## ordered Mg0.5Cd0.25Hg0.25Te0.75Se0.25 (P1)
r²SCAN results
heat of formation: -0.8 eV atom⁻¹

## ordered Sr0.5Ca0.5TaNO2 (Pm)
AM05 results
heat of formation: -2.5 eV atom⁻¹